First-principles data

PET-OMAD-S (machine-learned potential) run on Sr2AgGaO4 (P4/mmm), +3% shear strain between [110] and [001] finished: energy relative to the unstrained structure = 0.705 meV atom⁻¹, shear stress = 0.469 GPa
SevenNet-l3i5 (machine-learned potential) run on ordered Ga0.75Al0.25Sb (R3m, no. 160), shear strain of +3.38% between the [0001] and [1-100] directions finished: energy relative to the unstrained structure = 1.621 meV atom⁻¹, shear stress = 0.518 GPa
SevenNet-l3i5+D3(BJ) (machine-learned potential) run on Al3P2As (P3m1, no. 156), under uniaxial strain of -0.5% in the [0001] direction finished: energy relative to the unstrained structure = 0.213 meV atom⁻¹, σ (uniaxial, tension positive) = -0.656 GPa
MACE-MPA-0 (machine-learned potential) run on Ac2ZnSn (Fm-3m), +1% biaxial strain in the (001) plane finished: energy relative to the unstrained structure = 0.734 meV atom⁻¹, average in-plane stress (σ_xx + σ_yy)/2 (tensile > 0) = 0.359 GPa
EAM (force field) run on Mg3Ag13 (P4mm, no. 99), -3% equibiaxial strain in (001) finished: energy relative to the unstrained structure = 7.552 meV atom⁻¹, average in-plane stress (σ_xx + σ_yy)/2 (tensile > 0) = -2.604 GPa
PET-OMat-S (machine-learned potential) run on Mg4VN4 (P-43m, no. 215), -1.2% equibiaxial strain in (110) finished: energy relative to the unstrained structure = 2.749 meV atom⁻¹, average in-plane stress (σ_xx + σ_yy)/2 (tensile > 0) = -3.014 GPa
DFT (LDA) run on Au3Ag2Sn (C2/m, no. 12), under biaxial strain of +2.4% in the (001) plane, other dimensions fixed (remark: doubtful) finished: energy relative to the unstrained structure = 19.84 meV atom⁻¹
DFT-PBEsol run on Sr2GaTaO6 (I4/m), -2% uniaxial strain along [001] finished: energy relative to the unstrained structure = 3.545 meV atom⁻¹, σ (uniaxial, tension positive) = -4.642 GPa
DFT-PBE run on Ga5AlN6 (P31m), +0.75% biaxial strain in the (0001) plane finished: energy relative to the unstrained structure = 1.651 meV atom⁻¹, average in-plane stress (σ_xx + σ_yy)/2 (tensile > 0) = 2.974 GPa
PET-OMat-S (machine-learned potential) run on W2TeO9 (Cmmm, no. 65), under uniaxial strain of -3.6% in the [100] direction finished: energy relative to the unstrained structure = 22.29 meV atom⁻¹, σ (uniaxial, tension positive) = -12.94 GPa
WC run on SnPb2S3 (Immm), +1.5% biaxial strain in the (001) plane finished: energy relative to the unstrained structure = 3.673 meV atom⁻¹, average in-plane stress (σ_xx + σ_yy)/2 (tensile > 0) = 1.587 GPa
DFT-PBE run on PbSnSTe (Pmm2), +1.5% biaxial strain in the (001) plane finished: energy relative to the unstrained structure = 3.240 meV atom⁻¹, average in-plane stress (σ_xx + σ_yy)/2 (tensile > 0) = 1.074 GPa